Simulation summary

trigonal In6PAs4Sb [#156], +2.4% uniaxial strain along [0001], other dimensions held by PET-OMat-S (machine-learned potential) → energy relative to the unstrained cell 4.690 meV/atom, uniaxial stress, positive in tension 2.046 GPa
hexagonal Nb3Zr2N5 [#187] by PET-OMat-S (machine-learned potential) (remark: without LO-TO splitting) → top optical phonon 607 cm⁻¹
CdHgZn2S4 [P3m1] by r2SCAN+D3(BJ) → hole mass (harmonic mean over directions) 0.395 m_e
cubic rubidium tungstate (Rb2WO4) [#227] by r²SCAN (remark: doubtful: it includes the strain energy of another functional's geometry) → energy of formation -2.3 eV per atom
Ru2GeSi [P21], -1% biaxial strain in the (001) plane by GGA-PBEsol → energy relative to the unstrained cell 2.425 meV/atom, mean in-plane stress, positive in tension -2.881 GPa
orthorhombic TiRb2Cl4Br2 [#44] by r²SCAN (remark: doubtful: it includes the strain energy of another functional's geometry) → energy of formation -2.0 eV per atom
WMoO6 [P21/m] by LDA → mean electron mass 0.48 electron masses
Ga3NAs2 [P3m1] by GGA-PBEsol → density 5.503 g/cm³, mean distance to the nearest neighbour 2.202 Å, lattice constant a 3.746 Å, lattice constant c 9.264 Å, mean distance from the N site to its 4 nearest neighbours 2.149 Å
cubic MoHfCaO6 [#216] by GGA-PBE (remark: without LO-TO splitting) → top optical phonon 921 cm⁻¹
GeTiO3 [Amm2] by MACE-MPA-0 (machine-learned potential) (remark: without LO-TO splitting) → top optical phonon 621 cm⁻¹
Co6ZrSiGe5 [P6mm], +3% biaxial strain in the (0001) plane by LAK (remark: doubtful: the average over energy may be far from the value at the Fermi level itself, and can even change the other way) → density of states within about 0.4 eV of the Fermi level 0.516 states/eV per atom
SnZr3S8, sheet by vdW-DF-C09 → density of states within about 0.2 eV of the Fermi level 0.068 states/eV per atom, mean in-plane Young's modulus of the sheet 64.63 N/m